Computed values

We ran TM on Ru4BeSn7 (Imma, #74) (far configuration) (remark: doubtful: it includes the strain energy of another functional's geometry) and found that its energy change ΔE on forming the pair from isolated defects is -0.092 eV.
We ran PBEsol on Ge2Si13As (P1) (close pair) and found that its energy change ΔE on forming the pair from isolated defects is 0.021 eV.
We ran HSE06 on Ba6Au3Cu9Zn2As10 (P1, #1) (middle impurity pair) (remark: doubtful: it includes the strain energy of another functional's geometry) and found that its energy change ΔE on forming the pair from isolated defects is 0.334 eV.
When In8MgSe7 (Cm) (middle pair) is calculated with r²SCAN+rVV10 (remark: doubtful), the energy change ΔE on forming the pair from isolated defects is -0.497 eV.
When Y7LuAsP3Te4 (Cm, #8) (close dopant pair) is calculated with HSE06 (remark: doubtful: it includes the strain energy of another functional's geometry), the energy change ΔE on forming the pair from isolated defects is 0.007 eV.
We ran LAK on W9Tl2Si16 (P1) (close pair) (remark: doubtful: it includes the strain energy of another functional's geometry) and found that its energy change ΔE on forming the pair from isolated defects is -0.503 eV.
When Cu4Zn2Sn2SeS7 (P1) (close pair) is calculated with MACE-MPA-0 (machine-learned potential), the energy change ΔE on forming the pair from isolated defects is -0.009 eV.
We ran PBEsol+D3 on Mg8O2AsS5 (Cc, #9) (middle impurity pair) (remark: doubtful: it includes the strain energy of another functional's geometry) and found that its energy change ΔE on forming the pair from isolated defects is -0.135 eV.
When Ba9LaAu4Bi2 (C2/m, #12) (middle impurity pair) is calculated with r2SCAN (remark: doubtful), the energy change ΔE on forming the pair from isolated defects is 0.020 eV.
We ran HSE06 on Ta11TiAl3C9 (Cm, #8) (far configuration) (remark: doubtful: it includes the strain energy of another functional's geometry) and found that its energy change ΔE on forming the pair from isolated defects is 0.225 eV.
We ran HSE03 on Mn6Al11Tl (C2/m, #12) (close dopant pair) (remark: not the ground state; doubtful: it includes the strain energy of another functional's geometry) and found that its energy change ΔE on forming the pair from isolated defects is -0.275 eV.
When Ag2Cd4Tl2S7Cl (Cm) (far pair) is calculated with LDA (remark: doubtful: it includes the strain energy of another functional's geometry), the energy change ΔE on forming the pair from isolated defects is -0.134 eV.